With PBEsol, we obtain for CoPt3 in Pmmn a density of 18.97 g/cm^3, a mean nearest-neighbour distance of 2.680 angstrom, a lattice parameter along the a axis of 4.445 angstrom, a lattice parameter b of 5.393 angstrom, a c lattice constant of 4.705 angstrom and an average Pt-site bond length (12 nearest neighbors) of 2.713 angstrom.
With r²SCAN, we obtain for Sr2SnCl8 in C2/m a density of 3.077 g/cm^3, a mean nearest-neighbour distance of 2.586 angstrom, a lattice parameter along the a axis of 12.12 angstrom, a lattice parameter b of 9.350 angstrom, a c lattice constant of 5.875 angstrom and a conventional unit cell angle β of 110.5 degrees.
Calculations on MnAuZn6 in P4/mmm (opposite spins on successive (110) layers) with PBEsol yield a density of 9.567 g/cm^3 and a mean nearest-neighbour distance of 2.658 angstrom.
With r²SCAN, we obtain for RhPdNi2Si2 in P4mm a density of 8.626 g/cm^3, a mean nearest-neighbour distance of 2.325 angstrom, a lattice parameter along the a axis of 3.482 angstrom, a c lattice constant of 6.080 angstrom and an average Si-site bond length (9 nearest neighbors) of 2.424 angstrom.
Calculations on Hg3BeS2Se2 in Cmm2 with r²SCAN yield a density of 7.128 g/cm^3, a mean nearest-neighbour distance of 2.335 angstrom, a lattice parameter along the a axis of 8.127 angstrom, a lattice parameter b of 8.268 angstrom, a c lattice constant of 5.775 angstrom and an average Be-site bond length (4 nearest neighbors) of 2.207 angstrom.
Calculations on ordered Hf0.5Zr0.5GeO4 in Cm with r²SCAN yield a density of 5.840 g/cm^3, a mean nearest-neighbour distance of 1.839 angstrom, a lattice parameter along the a axis of 12.04 angstrom, a lattice parameter b of 3.856 angstrom, a c lattice constant of 7.153 angstrom and a conventional unit cell angle β of 111.6 degrees.
Calculations on Pd4CuGa in C2/m with r²SCAN yield a density of 10.91 g/cm^3, a mean nearest-neighbour distance of 2.571 angstrom, a lattice parameter along the a axis of 10.58 angstrom, a lattice parameter b of 2.901 angstrom, a c lattice constant of 5.761 angstrom and a conventional unit cell angle β of 105.8 degrees.
Calculations on Ag3SeH in Pm-3m with r²SCAN yield a density of 8.550 g/cm^3, a mean nearest-neighbour distance of 2.317 angstrom, a lattice parameter along the a axis of 4.280 angstrom and an average Ag-site bond length (2 nearest neighbors) of 2.140 angstrom.
With r²SCAN, we obtain for ZrTi2Pd5 in P4/mmm a density of 9.276 g/cm^3 and a mean nearest-neighbour distance of 2.699 angstrom.
Calculations on HfGeO4 (hafnium germanate) in Pc with PBEsol yield a density of 8.426 g/cm^3, a mean nearest-neighbour distance of 1.868 angstrom, a lattice parameter along the a axis of 4.835 angstrom, a lattice parameter b of 4.899 angstrom, a c lattice constant of 5.277 angstrom and a conventional unit cell angle β of 96.33 degrees.
With HSE06, we obtain for ordered Mg0.5Zn0.25Hg0.25Te in Pmm2 a density of 5.212 g/cm^3 and a mean nearest-neighbour distance of 2.736 angstrom.
With r²SCAN, we obtain for LaAuInGa2 in Imm2 a density of 8.844 g/cm^3, a mean nearest-neighbour distance of 2.724 angstrom, a lattice parameter along the a axis of 4.379 angstrom, a lattice parameter b of 4.498 angstrom, a c lattice constant of 11.25 angstrom and an average Au-site bond length (5 nearest neighbors) of 2.637 angstrom.
Calculations on Cs3MoO3Br3 in R3 with HSE06 yield a density of 4.110 g/cm^3, a mean nearest-neighbour distance of 2.545 angstrom, a lattice parameter along the a axis of 7.700 angstrom, a c lattice constant of 18.47 angstrom and a mean first-shell distance at the Br site of 2.827 angstrom.
Calculations on TlHgNO3Cl2 in P63/mmc with r²SCAN yield a density of 5.575 g/cm^3, a mean nearest-neighbour distance of 1.923 angstrom, a lattice parameter along the a axis of 5.670 angstrom, a c lattice constant of 11.51 angstrom and an average Tl-site bond length (12 nearest neighbors) of 3.414 angstrom.
With HSE06, we obtain for YCuS2 in P3m1 a density of 4.368 g/cm^3, a mean nearest-neighbour distance of 2.422 angstrom, a lattice parameter along the a axis of 3.929 angstrom, a c lattice constant of 6.159 angstrom and a minimum Cu–neighbor distance d_min of 2.305 angstrom.
Calculations on InAs (indium arsenide) in P-6m2 with r²SCAN yield a density of 6.983 g/cm^3 and an average As-site bond length (12 nearest neighbors) of 3.175 angstrom. Experimentally, InAs (cubic, F-43m) has a density of 5.67 g/cm³ (298 K).